| Compound | Symmetry | System | Functional | Result |
|---|---|---|---|---|
| Zn$_2$IrSr | R3m, no. 160 | -4.5% biaxial strain in (0001), no Poisson relaxation | SG4 | lowest zone-center optical phonon frequency (negative if imaginary) 41.81 1/cm |
| InOF | P2$_1$/c, no. 14 | lattice fixed to that of ScOF | DD-RSH-CAM+SOC | calculated smallest direct gap 4.717 eV |